Calculated properties

We ran HSE06 hybrid DFT on a freestanding sheet of MnBi2Se2Te2 and found that its total magnetic moment per atom is 0.71 μB per atom. We ran HSE06@PBE on BeZnSeTe (Pmm2) and found that its theoretical Eg^dir is 2.170 eV. When Ga3AlP2N2 (P3m1) is calculated with PET-MAD-S 1.6 (machine-learned potential), the modulus of rigidity (Hill average) is 63.32 GPa, the VRH Young's modulus is 160.5 GPa, the second-order elastic constant C11 is 192.7 GPa, the second-order elastic constant C12 is 64.66 GPa, the second-order elastic constant C13 is 69.06 GPa and the second-order elastic constant C33 is 254.3 GPa. When SnGeTe2 (R3m) is calculated with RPBE, the cell volume per atom is 32.7 Å³ per atom. We ran DFT (PBE) on the praseodymium manganese zinc phosphide PrMn2ZnP3 (Cmcm) (remark: 4f levels left out) and found that its theoretical k-mesh bandgap (can be wider than the actual bandgap, values under 0.1 eV given as 0) is 0.00 eV. When the lutetium indium gallium oxide LuInGa2O6 (R3) is calculated with MACE-MPA-0 (machine-learned potential) (remark: without LO-TO splitting), the top zone-centre optical mode is 609 cm-1. When 21R-SiC is calculated with HSE06 hybrid DFT, the theoretical band gap is 2.77 eV. Experiment gives SiC (R3m) a band gap of 2.86 eV (21R, 4.2 K, indirect, exciton gap (exciton binding energy not added)). We ran SevenNet-l3i5 (machine-learned potential) on InFe3O6 (R3) (-2% biaxial strain in the (0001) plane) and found that its cell volume per atom is 11.0 Å³ per atom. When ZrTaSnSe6 (P3m1) (-0.5% uniaxial strain along [11-20]) is calculated with r²SCAN+D3(BJ), the cell volume per atom is 24.5 Å³ per atom. When Fe2CoPdNi4 intermetallic (C2/m) is calculated with LDA (VWN), the DOS within ~0.2 eV of EF is 0.807 states/eV per atom, the spin polarization near EF is -59.83 % and the maximum local spin moment is 2.861 Bohr magnetons. When NaLi2CuTiSe4 (P-42m) (at 2 GPa) is calculated with DFT-LDA, the theoretical band gap is 1.51 eV. When the thorium platinum silicide ThPt2Si2 (I4/mmm) (fixed ThNi2Si2 cell) is calculated with PET-OMat-S (machine-learned potential), the softest optical mode frequency at q = 0 (negative if unstable) is 93.27 cm-1. We ran SevenNet-0 (machine-learned potential) on RuPdSn8 (I-4c2) (remark: without LO-TO splitting) and found that its top zone-centre optical mode is 152 cm-1. When the cobalt germanide Co2Ge (Pnma) is calculated with DFT (PBEsol), the total magnetic moment per atom is 0.29 μB per atom. We ran HSE06@PBE on PbHgSeTe (P3m1) (fixed PbCdSeTe cell) (remark: doubtful: the step to a band edge, which was taken from another method's bands, may not hold here) and found that its theoretical band gap is 0.22 eV. When Ge2SSe (R-3m) is calculated with DFT (PBE), the crystal density is 5.001 g cm⁻³, the mean distance to the closest neighbouring atom is 2.752 angstrom, the lattice parameter along the a axis is 3.919 angstrom, the c lattice constant is 19.19 angstrom and the ⟨dNN⟩ (Ge site, 6-fold coordination) is 2.771 angstrom. When AuSbS2 (C2/m) (at 2 GPa) is calculated with MACE-MPA-0 (machine-learned potential), the cell volume per atom is 20.5 Å³ per atom. We ran r2SCAN meta-GGA on a freestanding sheet of GeSb2Se4 (in-plane uniaxial ε = -1%, ⊥ shortest lattice translation) (remark: doubtful) and found that its E_vac − E_CBM is 4.61 eV. When Li2PdO2 (Immm) is calculated with r2SCAN meta-GGA (remark: without LO-TO splitting), the top zone-centre optical mode is 623 cm-1. When the magnesium cadmium tin oxide MgCdSn2O6 (R3) is calculated with PBEsol+D3 (remark: doubtful: it includes the strain energy of another functional's geometry), the enthalpy of formation is -1.90 eV atom⁻¹. We ran HSE06 hybrid DFT on TiSnS3Se (P3m1) and found that its theoretical band gap is 0.80 eV. We ran r2SCAN meta-GGA on BaSr3 intermetallic (Fm-3m) and found that its cell volume per atom is 57.8 Å³ per atom. When HfNi2Si2 (I4/mmm) is calculated with rVV10+SOC, the DOS within ~0.2 eV of EF is 0.527 states/eV per atom. When Al3Ga2P3Sb2 (R3m) is calculated with SevenNet-l3i5 (machine-learned potential), the bulk modulus K is 63 GPa.